With r²SCAN+rVV10, we obtain for Cs₂NiO₃ (space group Cmc2₁) a density of 4.70 g/cm³ and a cohesive energy of 3.72 eV/atom.
With r²SCAN+rVV10, we obtain for K3AuSe2 (space group R-3c) a density of 3.85 g/cm³, an energy above competing phases of -48 meV/atom and a cohesive energy of 3.09 eV/atom.
With DFT (r2SCAN), we obtain for Ra₂RuH₆ (space group Fm3̄m) a density of 6.60 g/cm³, an energy above competing phases of -236 meV/atom and a cohesive energy of 3.17 eV/atom.
With DFT (r2SCAN), we obtain for Sr2CaF6 (space group P-3m1) a density of 3.98 g/cm³, an energy above competing phases of 11 meV/atom and a cohesive energy of 5.45 eV/atom.
With r²SCAN+rVV10, we obtain for rhodium vanadate (RhVO₄) (space group P4̄2₁m) a density of 6.03 g/cm³, an energy above competing phases of -34 meV/atom and a cohesive energy of 5.58 eV/atom.
With r²SCAN+rVV10, we obtain for NaCuTe (space group C2/m) a density of 5.36 g/cm³ and a cohesive energy of 3.16 eV/atom.
Calculations on TmNi₃Be₂ (space group P6/mmm) with DFT (PBE) yield a density of 8.26 g/cm³ and a states at Fermi level of 0.45 per eV per atom.
With DFT (r2SCAN), we obtain for CeNiSi₂ (space group Cmcm) a density of 6.20 g/cm³, an energy above competing phases of -42 meV/atom, a cohesive energy of 5.34 eV/atom and a states at Fermi level of 0.88 per eV per atom. Experiment gives CeNiSi2 (Cmcm) a density of 6.12 g/cm³ (CeNiSi2 type, X-ray density, X-ray diffraction).